La2Ni3GaSi4 (P-4m2) by r2SCAN => ε_2^inter(3 eV) 14, ε_2^inter(5 eV) 13